DFT results

| compound | space group | case | method | result |
|---|---|---|---|---|
| Ba2P2O7 | Pnma | - | r2SCAN meta-GGA | ion-clamped dielectric constant (r²SCAN) 2.61 |
| Rb₄In₂O₃ | C2/m, monoclinic | (001) slab | HSE06, with the vacuum from r2SCAN+rVV10 | ionization energy (HSE06) 2.60 eV; EA (HSE06) 1.48 eV |